| compound | case | method | remark | activation energy from the adsorbed reactant [eV] |
|---|---|---|---|---|
| the reaction Ir(hfac)(CO)2* → Ir(hfac)(CO)* + CO* on Ir(111) precovered with 11.2 Al per nm² | 1.61 nm² cell, hfac: hexafluoroacetylacetonate | optB88-vdW//rev-vdW-DF2 | the same calculation in rev-vdW-DF2 missed its lab check on clean surfaces' barriers; the surface itself rearranges; it may split as it lands; the search may have missed a lower arrangement of the layer | 0.87 |